DFT results

Calculations on Rb3Ca2W2O8(AsO4) (space group C2/c) (temperature: 300) with HSE06 yield a κ_L along the highest-κ_L direction (BTE, HSE06, 300 K) of 1.08 W m⁻¹ K⁻¹, an isotropic average of κ_l at room temperature in the absence of isotopic disorder (HSE06 Boltzmann transport calculation) of 0.87 W m⁻¹ K⁻¹, a four-phonon scattering fraction for heat-carrying phonons at room temperature (BTE, HSE06) of 25.8 %, a κ-weighted median phonon MFP (HSE06, BTE, 300 K) of 8.3 nm, a phonon thermal conductivity along a at room temperature from the BTE with HSE06 force constants of 0.94 W m⁻¹ K⁻¹ and a BTE-calculated LTC along the b axis at room temperature using HSE06 of 0.68 W m⁻¹ K⁻¹.